First-principles data

According to LDA, WC-type MoN (#187) has a minimum optical phonon frequency ω_min at the Γ point (imaginary modes negative) of 528.8 1/cm.

According to MACE-MPA-0 (machine-learned potential), YGaAl2N4 (#47) has a minimum optical phonon frequency ω_min at the Γ point (imaginary modes negative) of -255.4 1/cm.

At the SevenNet-l3i5 (machine-learned potential) level, HfNbCSi (#160) shows a minimum optical phonon frequency ω_min at the Γ point (imaginary modes negative) of 129.2 1/cm.

According to MACE-MPA-0 (machine-learned potential), MgPb (Pmma) (+1.5% biaxial strain in the (001) plane) has a minimum optical phonon frequency ω_min at the Γ point (imaginary modes negative) of 18.32 1/cm.

According to spline MEAM (force field), hexagonal diamond Si (P63/mmc) (+3.6% biaxial strain in the (0001) plane, other dimensions held) has a minimum optical phonon frequency ω_min at the Γ point (imaginary modes negative) of 176.9 1/cm.

According to PET-MAD-S 1.6 (machine-learned potential), MgH2 (#136) (at p = 16 GPa) has a minimum optical phonon frequency ω_min at the Γ point (imaginary modes negative) of -353.3 1/cm.

At the PET-OMat-S (machine-learned potential) level, GaAlAs2 (P3m1) shows a minimum optical phonon frequency ω_min at the Γ point (imaginary modes negative) of 63.08 1/cm.

At the PBE+D3(BJ) level, Hg2AsI (#160) shows a minimum optical phonon frequency ω_min at the Γ point (imaginary modes negative) of 17.51 1/cm.

At the PBE level, GaScO3 (#167) shows a minimum optical phonon frequency ω_min at the Γ point (imaginary modes negative) of -75.27 1/cm.

At the TPSS level, Mg2Si (#225) shows a minimum optical phonon frequency ω_min at the Γ point (imaginary modes negative) of 257.0 1/cm.

At the r2SCAN level, half-Heusler MnPtSn (#216) (at p = 12 GPa) shows a minimum optical phonon frequency ω_min at the Γ point (imaginary modes negative) of 189.2 1/cm.

According to PET-OMAD-S (machine-learned potential), TiTa4NbC6 (Cm) has a minimum optical phonon frequency ω_min at the Γ point (imaginary modes negative) of 100.2 1/cm.